Simulation summary

Crystal  Symmetry  Method  Calculated bandgap [eV]
strontium scandium hafnium oxide (SrSc2HfO6)  P-3m1, #164  DFT-HSE06  4.80